Q: What does r2SCAN give for interstitial F at the coincidence interface of Si-terminated CoSi2(111) with N-terminated wurtzite AlN(000-1) (most favorable segregation site, 1 solute per 1.10 nm², supercell with 9:13 surface cells, rotation angle 13.9°, in-plane strains in AlN of 0.7% and 0.7%) (remark: an idealized interface, with no sites tried inside the AlN)?
A: The distance from the F solute to the nearest Si atom is 1.70 Å, the distance from the F solute to the nearest Al atom is 2.13 Å, the distance from the F solute to the nearest Co atom is 2.15 Å, the Bader charge of the fluorine solute is -0.94 e and the F solute Voronoi volume is 12.4 Å³.

Q: What does r2SCAN give for interstitial fluorine at the (211) twin boundary in C11b WSi<sub>2</sub> (most energetically favourable site, 1 impurity atom per 0.85 nm²)?
A: The distance from the F solute to the nearest Si atom is 1.69 Å, the distance from the F solute to the nearest W atom is 2.14 Å, the Bader charge of the fluorine solute is -0.94 e and the F solute Voronoi volume is 12.0 Å³.